Computed values

- amorphous In-Zn oxide (In:Zn = 2:1), 12 O atoms (those within 4 Å of the defect) at an O vacancy (charge +2; the missing O was bonded to 2 In and 1 Zn; nearest metals In at 2.1 Å, Zn at 2.4 Å, In at 3.0 Å, Zn at 3.0 Å and In at 3.2 Å): r2SCAN (remark: not checked against measurements; a learned potential made the glass; includes a lasting rearrangement of the glass; without the cell's charged background, about 0.2 eV higher per unit of positive charge) average defect-induced change in the initial-state O 1s binding energy of the same atoms 0.01 eV
- amorphous 2:1:3 indium-gallium-zinc oxide, 12 O atoms (those within 4 Å of the defect) at an O vacancy (charge 0; the missing O was bonded to 2 In, 1 Ga and 1 Zn; nearest metals In at 2.3 Å, In at 2.4 Å, Zn at 2.5 Å, Ga at 3.0 Å and Zn at 3.2 Å): r2SCAN (remark: not checked against measurements; a learned potential made the glass) average defect-induced change in the initial-state O 1s binding energy of the same atoms 0.09 eV
- amorphous 1:1:2 indium-gallium-zinc oxide, 10 non-hydroxyl O atoms (those within 4 Å of the defect) at interstitial H (charge +1; as a hydroxyl; nearest metals Ga at 2.5 Å, In at 2.6 Å, In at 2.7 Å, Ga at 2.9 Å and Zn at 3.0 Å): r2SCAN (remark: not checked against measurements; a learned potential made the glass; without the cell's charged background, about 0.2 eV higher per unit of positive charge) average defect-induced change in the initial-state O 1s binding energy of the same atoms 0.10 eV
- amorphous 4:1:1 indium-gallium-zinc oxide, 102 O atoms, pristine, quenched model 7: r2SCAN (remark: not checked against measurements; a learned potential made the glass) initial-state O 1s core-electron binding energy (CEBE) relative to the mean of all O atoms, averaged across the 21 with bonds to 4 In 0.05 eV, mean initial-state O 1s BE of the 7 atoms with a first shell of 1 In, 1 Ga and 1 Zn minus that of all O atoms 0.03 eV
- non-crystalline In-Ga oxide of metal composition In:Ga = 3:1, 12 O atoms (those within 4 Å of the defect) at interstitial H (charge -1; as H on metal; nearest metals In at 1.7 Å, In at 2.1 Å, In at 2.9 Å, Ga at 3.0 Å and In at 3.6 Å): r2SCAN (remark: not checked against measurements; a learned potential made the glass; usually not the lowest form at this charge; includes a lasting rearrangement of the glass; without the cell's charged background, about 0.2 eV higher per unit of positive charge) average defect-induced change in the initial-state O 1s binding energy of the same atoms 0.03 eV
- amorphous In$_2$O$_3$, 11 non-hydroxyl O atoms (those within 4 Å of the defect) at interstitial H (charge +1; as a hydroxyl; nearest metals In at 2.6 Å, In at 2.7 Å, In at 2.7 Å, In at 2.9 Å and In at 2.9 Å): r2SCAN (remark: not checked against measurements; a learned potential made the glass; without the cell's charged background, about 0.2 eV higher per unit of positive charge) average defect-induced change in the initial-state O 1s binding energy of the same atoms 0.14 eV
- amorphous In-Zn oxide (In:Zn = 1:2), 10 O atoms (those within 4 Å of the defect) at an O vacancy (charge 0; the missing O was bonded to 2 In and 2 Zn; nearest metals Zn at 2.1 Å, Zn at 2.2 Å, In at 2.3 Å, In at 2.6 Å and Zn at 3.3 Å): r2SCAN (remark: not checked against measurements; a learned potential made the glass) average defect-induced change in the initial-state O 1s binding energy of the same atoms 0.03 eV
- non-crystalline In-Zn oxide of metal composition In:Zn = 1:5, 9 O atoms (those within 4 Å of the defect) at interstitial H (charge -1; as H on metal; nearest metals Zn at 1.6 Å, Zn at 1.9 Å, Zn at 2.1 Å, Zn at 3.0 Å and Zn at 3.1 Å): r2SCAN (remark: not checked against measurements; a learned potential made the glass; usually not the lowest form at this charge; without the cell's charged background, about 0.2 eV higher per unit of positive charge) average defect-induced change in the initial-state O 1s binding energy of the same atoms -0.18 eV
- non-crystalline In-Ga oxide of metal composition In:Ga = 2:1, 12 O atoms (those within 4 Å of the defect) at interstitial H (charge -1; as H on metal; nearest metals In at 1.9 Å, In at 1.9 Å, Ga at 2.3 Å, In at 3.2 Å and Ga at 3.3 Å): r2SCAN (remark: not checked against measurements; a learned potential made the glass; usually not the lowest form at this charge; without the cell's charged background, about 0.2 eV higher per unit of positive charge) average defect-induced change in the initial-state O 1s binding energy of the same atoms -0.06 eV
- non-crystalline Ga-Zn oxide of metal composition Ga:Zn = 1:1, 12 non-hydroxyl O atoms (those within 4 Å of the defect) at interstitial H (charge +1; as a hydroxyl; nearest metals Zn at 2.5 Å, Ga at 2.5 Å, Zn at 2.5 Å, Zn at 2.6 Å and Ga at 2.8 Å): r2SCAN (remark: not checked against measurements; a learned potential made the glass; includes a lasting rearrangement of the glass; without the cell's charged background, about 0.2 eV higher per unit of positive charge) average defect-induced change in the initial-state O 1s binding energy of the same atoms 0.14 eV